HSE06 hybrid DFT predicts that Mg6N9NbSb2 in C2/m has a theoretical band gap with SOC of 2.76 eV.
HSEsol predicts that Ba24I29LiSb6 in Cm has a theoretical band gap with SOC of 0.43 eV, a calculated density of 4.37 g/cm^3 and an energy relative to competing phases of 37 meV per atom.
HSE06 hybrid DFT gives Dy9F11H4O15Pr6 in Cm (remark: 4f levels left out) a theoretical band gap with SOC of 5.33 eV.
r²SCANh predicts that Be6Mg6P24PbSn11 in C2 has a theoretical band gap with SOC of 1.60 eV, a calculated density of 3.82 g/cm^3 and an energy relative to competing phases of 46 meV per atom.
HSE06 hybrid DFT predicts that In15IrO64TaV15 in P1 has a theoretical band gap with SOC of 1.69 eV.
HSEsol gives Be15In2Mg7Te24 in P1 a theoretical band gap with SOC of 1.16 eV, a calculated density of 4.84 g/cm^3 and an energy relative to competing phases of 75 meV per atom.
HSE06 hybrid DFT predicts that Hf4Zr3SbO16 in P1 has a theoretical band gap with SOC of 3.48 eV.
HSE06 hybrid DFT gives Ba8IrO64Se8V15 in Pm a theoretical band gap with SOC of 1.85 eV.